DFT results

## beta-Ga2O3 in C2/m, No. 12, C_O–C_O pair, lowest-energy configuration for each charge state
r2SCAN results
remark: not checked against measurements
relaxation volume (charge state +1, electron reservoir at the VBM): 6.7 Å³
defect relaxation volume in charge state +1 at EF = E_CBM: 14.0 Å³

## Hf1 O4 Zr1 in Pc, No. 7, C_O–F_O pair, ordered phase of the alloy, minimum-energy defect configuration at each q
r2SCAN results
remark: not checked against measurements
relaxation volume (charge state +1, electron reservoir at the VBM): 7.2 Å³
defect relaxation volume in charge state +1 at EF = E_CBM: 9.3 Å³
gradient of formation energy against tensile biaxial strain, (001) plane, charge +1, p-type limit (EF at VBM): -85 meV/%
formation energy change per unit tensile strain under [100] uniaxial stress, q = +1, EF at the valence band maximum: 22 meV/%

## monoclinic HfO2, point defect Sr_Hf, lowest-energy configuration for each charge state
HSE06 results
remark: not checked against measurements
relaxation volume (charge state -2, electron reservoir at the VBM): 14.2 Å³
defect relaxation volume in charge state -2 at EF = E_CBM: 14.1 Å³
gradient of formation energy against tensile biaxial strain, (001) plane, charge -2, p-type limit (EF at VBM): -324 meV/%
formation energy change per unit tensile strain under [100] uniaxial stress, q = -2, EF at the valence band maximum: -158 meV/%

## wurtzite AlN in P63mc, vacancy of Al next to interstitial H, in its lowest form at each charge
HSE06 results
remark: not checked against measurements
relaxation volume (charge state -1, electron reservoir at the VBM): 3.2 Å³
defect relaxation volume in charge state -1 at EF = E_CBM: -3.8 Å³
gradient of formation energy against tensile biaxial strain, (001) plane, charge -1, p-type limit (EF at VBM): -205 meV/%
dE_f/dε for uniaxial stress ∥ [100] (ε > 0 in tension, q = -1, EF = E_VBM, min. over orientations): -84 meV/%
maximum strain derivative of the defect formation energy over orientations, uniaxial tension along [100], charge state -1, Fermi level at the VBM: -67 meV/%

## hexagonal GaN, point defect Au_i, lowest-energy state along the hop path
r2SCAN results
remark: not checked against measurements
relaxation volume (charge state +1, electron reservoir at the VBM): 23.7 Å³
defect relaxation volume in charge state +1 at EF = E_CBM: 29.4 Å³

## diamond cubic Si, point defect V_Si, lowest-energy configuration for each charge state
r2SCAN results
relaxation volume (charge state +1, electron reservoir at the VBM): -8.0 Å³
defect relaxation volume in charge state +1 at EF = E_CBM: -10.8 Å³
biaxial strain coefficient of the defect formation energy ((001) plane, tensile positive), lowest value over all orientations, charge state +1, Fermi energy at the valence-band edge: 61 meV/%
maximum dE_f/dε over defect orientations for biaxial tensile strain in the (001) plane, q = +1, EF at the VBM: 61 meV/%
dE_f/dε for uniaxial stress ∥ [110] (ε > 0 in tension, q = +1, EF = E_VBM, min. over orientations): -5 meV/%
maximum strain derivative of the defect formation energy over orientations, uniaxial tension along [110], charge state +1, Fermi level at the VBM: 62 meV/%

## A-La2O3, point defect Ag_i, lowest-energy state along the hop path
PBEsol results
remark: not checked against measurements
relaxation volume (charge state +1, electron reservoir at the VBM): 11.6 Å³
defect relaxation volume in charge state +1 at EF = E_CBM: 11.9 Å³

## Ge-I, point defect Zn_i, lowest-energy state along the hop path
PBEsol results
remark: the same calculation in r2SCAN missed its lab check
relaxation volume (charge state +2, electron reservoir at the VBM): 17.4 Å³
defect relaxation volume in charge state +2 at EF = E_CBM: 31.5 Å³